{"formula": "Bi5SbS3Te6", "case": "2D sheet", "xc": "r2SCAN", "lattice constant a [Å]": 4.261, "lattice constant b [Å]": 11.29, "height between the outermost atoms [Å]": 7.654}
{"formula": "YPt2Ge", "sg": "Pnma", "xc": "MACE-MPA-0 (machine-learned potential)", "shear modulus (Hill average) [GPa]": 45.16, "Young's modulus (Hill average) [GPa]": 122.0, "Poisson's ratio (Hill average)": 0.351, "longitudinal speed of sound in a polycrystal [km/s]": 3.986, "transverse speed of sound in a polycrystal [km/s]": 1.909, "elastic Debye temperature [K]": 241.7}
{"formula": "zinc-blende cadmium(II) sulfide", "case": "Ir incorporated on the Cd sublattice (IrCd), 1 of 16 replaced", "xc": "HSE06", "remark": "doubtful", "substitution energy [eV]": 3.16}
{"formula": "antifluorite Li6CoO4", "case": "Zn incorporated on the Li sublattice (ZnLi) (site 2 of 2), 1 of 24 replaced", "xc": "r2SCAN+rVV10", "net spin moment of the cell [μB]": 11, "largest spin moment on one atom [μB]": 2.474}
{"formula": "Hf2Zn3 (001)", "sg": "Cmcm", "case": "4.2 Å thick film", "xc": "HISS", "work function [eV]": 3.96}
{"formula": "TaRhAl2", "sg": "P4/mmm", "case": "Ti substituting for Ta, 1 in 8", "xc": "MS0", "density of states within about 0.4 eV of the Fermi level [states/eV per atom]": 0.309}
{"formula": "W4AlSe8", "sg": "F-43m", "case": "Br incorporated on the Se sublattice (BrSe) (4-fold site), 1 of 16 replaced", "xc": "HSE06", "substitution energy [eV]": 0.43}
{"formula": "MgCdZn6O8", "sg": "Pm", "case": "P incorporated on the O sublattice (PO) (site 5 of 8), 1 of 16 replaced", "xc": "r2SCAN", "lattice constant a [Å]": 5.706, "lattice constant b [Å]": 3.306, "lattice constant c [Å]": 10.79, "mean distance from the doped site to its 4 nearest neighbours [Å]": 2.329, "change in volume per atom [%]": 3.416}
{"formula": "HfGe", "case": "thin (001)-oriented layer, approximately 10 Å thick, with Si on the outermost Ge sites", "xc": "r2SCAN", "density of states within about 0.2 eV of the Fermi level [states/eV per atom]": 0.271}
{"formula": "Ti2PdCu2", "sg": "P4/nmm", "case": "neutral vacancy on the Ti sublattice (VTi) (10-fold site), supercell of 40 atoms", "xc": "PBEsol", "density of states within about 0.4 eV of the Fermi level [states/eV per atom]": 0.624}
{"formula": "Co5Si (101)", "sg": "P4/mmm", "case": "9.9 Å thick film", "xc": "HSE06", "computed band gap [eV]": 0.00}
{"formula": "RbZnP (11-20)", "sg": "P-6m2", "case": "12.2 Å thick film", "xc": "r2SCAN+D3(BJ)", "computed band gap [eV]": 1.67}